Calculated properties

[rMS-RPBEl] ordered Sn0.8Ge0.2S0.9Se0.1 (space group P1, triclinic), neutral germanium on the sulfur site (Ge_S) (site 7 of 9), 40-atom supercell, referenced to the pure elements (remark: doubtful: it includes the strain energy of another functional's geometry): formation enthalpy = 1.40 eV
[hybrid DFT (HSE06)] B2 MoW (space group Pm-3m): computed energy band gap = 0.00 eV